{"formula": "intermetallic MnGaSn(001) slab", "sg": "I4/mmm", "case": "12.2 Å film", "xc": "v2-sregTM", "DOS near E_F (about ±0.2 eV) [states/eV per atom]": 0.594, "spin polarization ratio near the Fermi energy [%]": 41.58, "highest spin moment of any atom [Bohr magnetons]": 2.442}
{"formula": "intermetallic Hf₅NbIn₂", "sg": "C2/m", "case": "Zn on the In site, 1 in 8", "xc": "HSE06", "remark": "doubtful: it includes the strain energy of another functional's geometry", "substitutional energy [eV]": 0.44}
{"formula": "WPt9In2", "sg": "P4/mmm", "case": "Pd substituting for Pt (site 3 of 4), 1 in 18", "xc": "SOGGA", "DOS near E_F (about ±0.4 eV) [states/eV per atom]": 0.516}
{"formula": "barium zinc rhenium oxide (Ba₂ZnReO₆)", "sg": "Fm3̄m", "case": "Pb on the Ba site, 1 in 8", "xc": "r²SCAN-L", "remark": "doubtful: it includes the strain energy of another functional's geometry", "substitutional energy [eV]": 4.41}
{"formula": "lithium zirconium nitride (LiZr₂N₃)", "sg": "P3̄m1", "xc": "r²SCAN", "remark": "doubtful", "m_e* [mₑ]": 0.68}
{"formula": "copper tin chloride (Cu₂SnCl₆)", "case": "neutral Cu monovacancy in a sheet, 36-atom cell", "xc": "LDA", "net magnetic moment of the simulation cell (spin only) [Bohr magnetons]": 1, "highest spin moment of any atom [Bohr magnetons]": 0.170}
{"formula": "lithium strontium phosphide (LiSrP)", "sg": "P6̄m2", "case": "(112̄0) slab, 6.4 Å film", "xc": "HSE06", "VBM depth below vacuum [eV]": 3.44}
{"formula": "Sn₅TeSe₅", "sg": "P1̄", "xc": "r²SCAN+D3(BJ)-ATM", "DOS near E_F (about ±0.4 eV) [states/eV per atom]": 0.393}